Computed values

crystal; symmetry; system; theory; remark; E_surf [J/m2]
Ba2MnO4; I4/mmm; (100) surface, 9.8 Å film; DFT-PBEsol; not the ground state; 0.96
FePt₂Ni₆; C2/m, no. 12; (001) facet, d_slab = 7.2 Å; DFT-r2SCAN; -; 2.31
Fe2Pt2Pd5; C2/m; (010) surface, 5.7 Å film; DFT-PBEsol; -; 2.15
ScV₄Ru₅; P4/mmm, no. 123; (101) facet, d_slab = 11.8 Å; DFT-HSE06; doubtful: it includes the strain energy of another functional's geometry; 2.52
ScRh₄Ga₃; R-3m, no. 166; (10-10) facet, d_slab = 6.2 Å; PET-OMat-S (machine-learned potential); -; 1.61
PdNi5; P-6m2; (11-20) surface, 7.6 Å film; EAM (force field); -; 1.81
Sn₃GeSe₄; P2/c, no. 13; (010) facet, d_slab = 16.6 Å; MACE-MPA-0 (machine-learned potential); -; 0.16
Au₃Cu; P6₃/mmc, no. 194; (10-11) facet, d_slab = 10.1 Å; DFT-PBEsol; -; 1.22
Au₂CuZn₄; R-3m, no. 166; (0001) facet, d_slab = 13.6 Å; PET-OMat-S (machine-learned potential); -; 0.69
V₇Ru; I4/mmm, no. 139; (100) facet, d_slab = 4.2 Å; DFT-HSE06; doubtful: it includes the strain energy of another functional's geometry; 2.99
Si₂C (disilicon carbide); I-4m2, no. 119; (100) facet, d_slab = 6.5 Å; MACE-MPA-0 (machine-learned potential); -; 1.69
FePt₅; P4/mmm, no. 123; (110) facet, d_slab = 7.7 Å; MEAM (force field); -; 2.41
Sc2PdAu; P4/mmm; (110) surface, 9.4 Å film; MACE-MPA-0 (machine-learned potential); -; 0.98
MnIr₅; Cmmm, no. 65; (010) facet, d_slab = 5.7 Å; SevenNet-l3i5 (machine-learned potential); -; 2.55
Hf3IrAu2Al3; P-62m; (10-10) surface, 11.6 Å film; SG4; doubtful: it includes the strain energy of another functional's geometry; 2.13
Lu₂O₃ (lutetium sesquioxide); R-3c, no. 167; (10-11) facet, d_slab = 9.2 Å; DFT-PBEsol; -; 1.84
AgAt (silver astatide); F-43m, no. 216; (110) facet, d_slab = 7.0 Å; WC; doubtful: it includes the strain energy of another functional's geometry; 0.09
AgCuAl₄; P3m1, no. 156; (11-20) facet, d_slab = 4.2 Å; SevenNet-l3i5 (machine-learned potential); doubtful: the cells may differ in a second way, such as a distortion that only some of them made, so their differences needn't come from the stated change; 0.96
IrCo₅Ni; I4mm, no. 107; (100) facet, d_slab = 3.8 Å; MACE-MPA-0 (machine-learned potential); -; 2.49
Nb₄N₅; I4/m, no. 87; (110) facet, d_slab = 14.5 Å; DFT-HSE06; doubtful: it includes the strain energy of another functional's geometry; 2.34
Nb₅Pd₄Au; P4/mmm, no. 123; (110) facet, d_slab = 7.9 Å; DFT-PBEsol; -; 2.37
UPtIn; P-62m, no. 189; (10-10) facet, d_slab = 12.6 Å; DFT (LDA); doubtful: it includes the strain energy of another functional's geometry; 1.74
NiGe₄; P4/nbm, no. 125; (101) facet, d_slab = 7.6 Å; PET-OMat-S (machine-learned potential); -; 0.58
HfCrFeAl; F-43m, no. 216; (110) facet, d_slab = 6.5 Å; DFT (LDA); doubtful: it includes the strain energy of another functional's geometry; 2.74
LaPtGe₃; P2/m, no. 10; (100) facet, d_slab = 17.0 Å; rev-vdW-DF2; doubtful: it includes the strain energy of another functional's geometry; 1.14
V₃Mo₈; C2/m, no. 12; (100) facet, d_slab = 9.4 Å; DFT-r2SCAN; -; 3.28
Ni₄CuAl₅; P4/mmm, no. 123; (110) facet, d_slab = 8.2 Å; BEEF-vdW; doubtful: it includes the strain energy of another functional's geometry; 1.53
FePt₄Pd; P4/mmm, no. 123; (101) facet, d_slab = 10.6 Å; EAM (force field); -; 2.58
GdCo2B2C; I4/mmm; (100) surface, 3.5 Å film; DFT-PBEsol; -; 2.46
CoPt₂; Cmcm, no. 63; (001) facet, d_slab = 7.6 Å; DFT-r2SCAN; doubtful: it includes the strain energy of another functional's geometry; 2.13
Tl2GeF6; Fm-3m; (110) surface, 6.0 Å film; PET-MAD-S 1.6 (machine-learned potential); -; 0.19
Y₅RhPd₄; P4/mmm, no. 123; (101) facet, d_slab = 13.5 Å; r2SCAN+rVV10; -; 1.68